Task: estimate the one-shot HSE06 on r²SCAN+rVV10 orbitals and geometries result for a free-standing (010) film of 6 cation layers cut from antipolar orthorhombic (Pbca) Hf0.5Zr0.5O2 (indexed on a 10.0 × 5.2 × 5.1 Å cell, Hf and Zr in alternate planes, with 2 HF taken up on each face per 51 Å² cell) (remark: not checked against measurements; sensitive to the arrangement of H; the k-mesh can miss a band edge).
Answer: ionization energy of the surface with the higher vacuum level 8.38 eV, ionisation potential referenced to the lower of the two faces' vacuum levels 8.31 eV, electron affinity (E_vac − EC), higher-E_vac face 2.86 eV, electron affinity (EA) on the lower-vacuum-level side 2.79 eV and calculated VBM–CBM gap (counting any surface states) 5.52 eV

Task: estimate the r²SCAN+rVV10 result for a vacuum-separated ZrO2 (201) slab containing 8 cation planes and constructed from the antipolar orthorhombic structure (space group Pbca) (indexed with a = 10.1 Å, b = 5.3 Å, c = 5.1 Å, coverage of 6 H2O per 75 Å² on each surface) (remark: not checked against measurements; some molecules are loosely bound and turn easily; sensitive to the arrangement of H; the k-mesh can miss a band edge).
Answer: ionization energy averaged over both surfaces 6.97 eV, electron affinity averaged over both surfaces 2.72 eV and calculated VBM–CBM gap (counting any surface states) 4.26 eV